Calculated properties

Task: estimate the r2SCAN+rVV10 result for the Rh(111)/Pca2_1-Hf0.5Zr0.5O2(111)/Rh(111) junction in short circuit (6 cation planes thick, ordered alloy, fcc Rh strained to fit the film, abrupt single-domain model, polarization counted from cubic fluorite, at the interface that the polarization points toward) (remark: not checked against measurements).
Answer: areal density of contacts from the film's Hf to the electrode's Rh 13.3 per nm², shortest length of contacts from the film's Hf to the electrode's Rh 2.91 Å and mean length of contacts from the film's Hf to the electrode's Rh 3.24 Å